## HfVO4, slab model of the (001) surface, thickness ≈ 10 Å, indexed as {110} in the underlying tetragonal cell, Se substituted for the outermost O
PBEsol+DMFT results
maximum long-time d-shell magnetic moment in the paramagnetic phase: 1.908 μ_B
largest instantaneous d-shell moment m_inst: 2.144 μ_B

## tetragonal ZrAuAl2 (P4/mmm, tetragonal), point defect Zn_Al, 1 of 16 replaced
r2SCAN results
N(E) within ~0.4 eV of EF: 0.381 states/eV per atom

## rhombohedral Sr2SbBr(11-20) surface (R-3m, rhombohedral), slab thickness = 11.9 Å
LDA results
remark: doubtful: it includes the strain energy of another functional's geometry
γ_surf: 0.63 J m⁻²

## monoclinic Si2SO3 (C2, monoclinic)
revTPSS results
formation energy per atom: -2.23 eV/atom

## monoclinic Pd2Au2Ag3(110) surface (C2/m, monoclinic), slab thickness = 7.3 Å
PBEsol results
N(E) within ~0.2 eV of EF: 0.366 states/eV per atom

## hexagonal Sr2Mg6Zn3(10-10) surface (P-62m, hexagonal), slab thickness = 7.4 Å
WC results
remark: doubtful: it includes the strain energy of another functional's geometry
γ_surf: 0.90 J m⁻²

## orthorhombic TiTaW4(100) surface (Cmmm, orthorhombic), slab thickness = 6.7 Å
HSE06 results
workfunction: 4.89 eV

## tetragonal Fr4OCl2 (I4/mmm, tetragonal), point defect N_O, 1 of 5 replaced
PBEsol results
remark: doubtful: the moment doesn't fit the electron count, so bands are partly filled on this k-mesh
computed widest band gap in the vicinity of the Fermi level: 0.203 eV
computed HOMO-LUMO gap: 0.000 eV